TaV5W6 in #71, (001) slab, 13.0 Å thin film by DFT-r2SCAN → surface energy γ 3.19 J/m²
AuNiY in #14, (001) slab, 6.8 Å thin film by r2SCAN+rVV10 → surface energy γ 1.73 J/m²
Rh2SnY3 in #123, (101) slab, 9.7 Å thin film by HISS (remark: doubtful: it includes the strain energy of another functional's geometry) → surface energy γ 1.36 J/m²
wolframite-type MgMoO4, (110) slab, 7.2 Å thin film by SevenNet-l3i5 (machine-learned potential) → surface energy γ 0.59 J/m²
As2Np in #129, (100) slab, 3.9 Å thin film by PET-OMat-S (machine-learned potential) → surface energy γ 1.01 J/m²
Pb4Cd2S3Se3 in C2/m, (010) surface, 6.2 Å film by r2SCAN+rVV10+SOC (remark: doubtful: it includes the strain energy of another functional's geometry) → surface energy γ 0.65 J/m²
NbO4Sc in #15, (010) slab, 10.5 Å thin film by DFT-HSE06 (remark: doubtful: the cells may differ in a second way, such as a distortion that only some of them made, so their differences needn't come from the stated change) → surface energy γ 0.97 J/m²
AgO4PZn in #82, (100) slab, 12.8 Å thin film by r2SCAN+rVV10 → surface energy γ 0.77 J/m²
HHfN in #216, (110) slab, 5.2 Å thin film by DFT-r2SCAN → surface energy γ 1.72 J/m²
alpha-O3U in #164, (10-10) slab, 19.5 Å thin film by MACE-MPA-0+D3(BJ) (machine-learned potential) → surface energy γ 0.71 J/m²
Na3AuO2 in P42/mnm, (100) surface, 14.5 Å film by SOGGA (remark: doubtful: it includes the strain energy of another functional's geometry) → surface energy γ 0.53 J/m²
MoRh4Zr5 in #123, (110) slab, 9.3 Å thin film by DFT-HSE06 (remark: doubtful: it includes the strain energy of another functional's geometry) → surface energy γ 1.72 J/m²
CHfSZr in #160, (11-20) slab, 8.4 Å thin film by HISS (remark: doubtful: it includes the strain energy of another functional's geometry) → surface energy γ 2.55 J/m²
CuMg4Pd5 in #123, (101) slab, 12.3 Å thin film by optB88-vdW (remark: doubtful: it includes the strain energy of another functional's geometry) → surface energy γ 1.68 J/m²
Ba2Rh in #164, (11-20) slab, 4.4 Å thin film by DFT-r2SCAN → surface energy γ 0.29 J/m²
TiPdAu2 in Pmmn, (100) surface, 7.0 Å film by DFT-r2SCAN → surface energy γ 1.39 J/m²
WAg in Cmme, (100) surface, 4.7 Å film by DFT (LDA) (remark: doubtful: it includes the strain energy of another functional's geometry) → surface energy γ 2.07 J/m²
MgHf4InN2 in P-6m2, (11-20) surface, 8.0 Å film by DFT-HSE06 (remark: doubtful: it includes the strain energy of another functional's geometry) → surface energy γ 1.86 J/m²
RuTi4 in #166, (11-20) slab, 4.4 Å thin film by DFT-r2SCAN → surface energy γ 2.15 J/m²
LaPdGe2 in Cmcm, (001) surface, 4.4 Å film by HISS (remark: doubtful: it includes the strain energy of another functional's geometry) → surface energy γ 1.12 J/m²
Rb2SnSrTe4 in #121, (001) slab, 19.9 Å thin film by DFT-HSE06 → surface energy γ 0.43 J/m²
AsScTe in #129, (100) slab, 7.8 Å thin film by DFT-HSE06 (remark: doubtful: it includes the strain energy of another functional's geometry) → surface energy γ 0.68 J/m²
Pt5Ru3 in #123, (110) slab, 9.6 Å thin film by DFT-r2SCAN → surface energy γ 2.46 J/m²
In2CoNiSb2 in R3m, (11-20) surface, 4.3 Å film by DFT-HSE06 (remark: doubtful: it includes the strain energy of another functional's geometry) → surface energy γ 0.85 J/m²